Computed values

Q: What does r2SCAN with HSE06 band edges give for copper-site magnesium in Cu2HgGeSeS3 [Cm] (in the growth that favours it most) (remark: further charges may be stable)?
A: The E_form (E_F at midgap) is 0.41 eV.